First-principles data

substitutional C on the Ga site near the interface of Al2O3 on cation-terminated In0.5Ga0.5As(001), interface 1 (cation-terminated upper (001) face of In0.5Ga0.5As under Al2O3), 2.9 Å into In0.5Ga0.5As by TASK (remark: one site in one model; one charge is only metastable; includes a wider rearrangement of the stack; the defect moves or rebonds away from this site; the same calculation in HSE06 missed its lab check) → +2/+1 CTL relative to the In0.5Ga0.5As VBM -0.16 eV, 0/-1 CTL relative to the In0.5Ga0.5As VBM 0.88 eV
H_i near the interface of In0.5Ga0.5As grown pseudomorphically on InP(001), 8.9 Å deep on the In0.5Ga0.5As side of interface 1, q = +1 bonds to 1 As, q = -1 bonds to 1 Ga by TASK (remark: one site in one model; the same calculation in HSE06 missed its lab check) → +1/-1 CTL relative to the In0.5Ga0.5As VBM 0.68 eV